Calculated properties

According to r2SCAN+SOC, Al substituting for Mg in BaMgSiS4 (space group P21/m) (1 in 4) has a total spin moment per cell of 0.998 Bohr magnetons, a maximum spin magnetic moment on a single atom of 0.234 Bohr magnetons and a maximum absolute site-resolved orbital moment m_orb of 0.000 Bohr magnetons.
According to vdW-DF-cx, a neutral vacancy on the Ta sublattice (V_Ta) in orthorhombic Ca2LaTaN4 (space group Pmn21, orthorhombic) (supercell of 32 atoms) has a total spin moment per cell of 5 Bohr magnetons and a maximum spin magnetic moment on a single atom of 0.617 Bohr magnetons.